Simulation summary

r2SCAN + harmonic transition-state theory run on SiO2 on Si(110), Si dangling bond (backed by three Si, a centre of the Pb family) near the interface, 0.9 Å into the Si from interface 1, total charge 0, reaction: Si• + H2S → Si-SH + H (remark: one path at one site in one model; the bonds that change differ from those named; the released atom ends up bonded, not free; the products have a lower arrangement; only H's modes are counted, with one too many at the saddle; no tunnelling; not checked against measurements) finished: kH/kD for the reverse reaction at 125 °C = 2.0, kH/kD for the reverse reaction at 400 °C = 1.4